r²SCAN predicts that β-tridymite silicon(IV) oxide has a volumetric mass density of 1.97 g cm⁻³, an E_compound − E_competing phases of 24 meV per atom and a cohesion energy of 6.45 eV/atom. In experiments on SiO2 (P63/mmc), the density is 2.2 g/cm³ (high tridymite, high-temperature form). In experiments on SiO2 (α-tridymite), the cohesive energy is 6.3675 eV per atom (0 K). r2SCAN+rVV10 predicts that Hg4InGa7O16 in R-3m has a volumetric mass density of 8.30 g cm⁻³ and a cohesion energy of 4.19 eV/atom. r²SCAN predicts that Al28Ta3O45 in P321 has a volumetric mass density of 5.03 g cm⁻³, an E_compound − E_competing phases of 83 meV per atom, a cohesion energy of 6.46 eV/atom and a DOS(EF) of 0.03 per eV per atom. r²SCAN gives Zr4Ta5Os2Al in No. 38 a volumetric mass density of 12.21 g cm⁻³, an E_compound − E_competing phases of 17 meV per atom, a cohesion energy of 7.22 eV/atom and a DOS(EF) of 0.54 per eV per atom. r²SCAN predicts that MnFeCoPt in No. 216 has a volumetric mass density of 11.29 g cm⁻³, an E_compound − E_competing phases of 157 meV per atom, a cohesion energy of 4.91 eV/atom and a DOS(EF) of 0.47 per eV per atom. r²SCAN gives Ta5N8F in No. 12 a volumetric mass density of 9.30 g cm⁻³, an E_compound − E_competing phases of 15 meV per atom and a cohesion energy of 7.09 eV/atom. r²SCAN predicts that Ti3TaN in Pm-3m has a volumetric mass density of 7.79 g cm⁻³, an E_compound − E_competing phases of 77 meV per atom, a cohesion energy of 6.16 eV/atom and a DOS(EF) of 0.52 per eV per atom. r²SCAN gives perovskite SrTaO2N in I4/mcm a volumetric mass density of 8.07 g cm⁻³, an E_compound − E_competing phases of 48 meV per atom and a cohesion energy of 6.67 eV/atom. r²SCAN gives Hf2SnO6 in No. 136 a volumetric mass density of 8.48 g cm⁻³, an E_compound − E_competing phases of 48 meV per atom and a cohesion energy of 6.78 eV/atom. r²SCAN predicts that Zn2Cr7SbSe2S6 in P-31m has a volumetric mass density of 5.08 g cm⁻³, an E_compound − E_competing phases of 167 meV per atom, a cohesion energy of 3.56 eV/atom and a DOS(EF) of 0.37 per eV per atom. r²SCAN predicts that Mn5FeCo2Ni4 in P4/mmm has a volumetric mass density of 7.81 g cm⁻³, an E_compound − E_competing phases of 60 meV per atom, a cohesion energy of 4.29 eV/atom and a DOS(EF) of 0.52 per eV per atom. r2SCAN+rVV10 predicts that thallium monoselenide in No. 225 has a volumetric mass density of 8.85 g cm⁻³, an E_compound − E_competing phases of 30 meV per atom, a cohesion energy of 2.87 eV/atom and a DOS(EF) of 0.54 per eV per atom. When TlSe (tetragonal, I4/mcm) is measured, the density is 8.2 g/cm³. r²SCAN predicts that Ge2Si2O7 in No. 15 has a volumetric mass density of 4.05 g cm⁻³, an E_compound − E_competing phases of 109 meV per atom and a cohesion energy of 5.64 eV/atom. r2SCAN+rVV10 gives YTaN2 in No. 194 a volumetric mass density of 10.33 g cm⁻³, an E_compound − E_competing phases of 14 meV per atom, a cohesion energy of 7.29 eV/atom and a DOS(EF) of 0.02 per eV per atom. r²SCAN gives Ga3BAs4 in No. 121 a volumetric mass density of 5.36 g cm⁻³, an E_compound − E_competing phases of 81 meV per atom and a cohesion energy of 3.56 eV/atom. PBEsol gives Ti2Ni8IrPtAl4 in No. 123 a volumetric mass density of 9.15 g cm⁻³, an E_compound − E_competing phases of 44 meV per atom and a DOS(EF) of 0.37 per eV per atom. r²SCAN gives DyRu2SiC in Cmcm a volumetric mass density of 9.03 g cm⁻³, an E_compound − E_competing phases of -76 meV per atom and a DOS(EF) of 0.45 per eV per atom. r²SCAN predicts that Ta7C3 in No. 147 has a volumetric mass density of 15.06 g cm⁻³, a cohesion energy of 8.42 eV/atom and a DOS(EF) of 0.504 per eV per atom. r²SCAN predicts that Ta3C2 in No. 166 has a volumetric mass density of 14.81 g cm⁻³, an E_compound − E_competing phases of 3 meV per atom, a cohesion energy of 8.53 eV/atom and a DOS(EF) of 0.24 per eV per atom. r²SCAN predicts that ErZrIr6 in No. 123 has a volumetric mass density of 18.59 g cm⁻³, an E_compound − E_competing phases of 71 meV per atom and a DOS(EF) of 0.95 per eV per atom.